{"compound": "BaAu2Bi2", "space_group": "#11", "method": "DFT-PBEsol", "average volume per atom [A^3/atom]": 28}
{"compound": "Zn2STe", "space_group": "P3m1", "method": "DFT-PBEsol", "average volume per atom [A^3/atom]": 23}
{"compound": "Ta3Ti2CN4", "space_group": "#156", "method": "SevenNet-l3i5 (machine-learned potential)", "average volume per atom [A^3/atom]": 11}
{"compound": "Ti3Ni2Ag3", "space_group": "#189", "method": "EAM (force field)", "average volume per atom [A^3/atom]": 16}
{"compound": "InGa3NP2As", "space_group": "#25", "system": "+3% equibiaxial strain in (001)", "method": "DFT (LDA)", "average volume per atom [A^3/atom]": 20}
{"compound": "Rb2Sb2STeSe2", "space_group": "#1", "method": "DFT-r2SCAN", "average volume per atom [A^3/atom]": 38}
{"compound": "LuCuSe2", "space_group": "C2/m", "method": "PET-OMAD-S (machine-learned potential)", "average volume per atom [A^3/atom]": 21}
{"compound": "RbKLaYO4", "space_group": "P2/m", "method": "WC", "average volume per atom [A^3/atom]": 17}